Simulation summary

| Formula | Space group | Functional | Result |
|---|---|---|---|
| ordered ScAs0.25P0.75 | Cmmm, orthorhombic | r2SCAN | ħω_p,a 2.5 eV; b-axis plasma energy 2.6 eV; plasma energy along the c axis 2.5 eV |
| NdPtAl | Pnma | r2SCAN | ħΩ_p 3.3 eV; ⟨v_F²⟩^(1/2) 0.37 ×10⁶ m/s; logarithmic average phonon frequency ω_log 10 meV; ħω̄_2 15 meV; electron-phonon coupling constant λ times mean square phonon energy 120 meV²; phonon energy at which the cumulative electron-phonon coupling λ(ω) reaches half its total 9.8 meV |
| LaYZn2Ge2 | P63/mmc | r2SCAN | ħω_p,a 2.5 eV; plasma energy along the c axis 1.8 eV |
| tetradymite-type Hf2PTe2 | R-3m | PBEsol + SOC | ħΩ_p 3.8 eV; ⟨v_F²⟩^(1/2) 0.60 ×10⁶ m/s; electronic density of states N(E_F) for both spin directions 0.36 per eV per atom; electron–phonon mass-enhancement parameter λ 0.37; electron-phonon coupling parameter for transport 0.48; median phonon energy weighted by α_tr²F(ω)/ω 11 meV |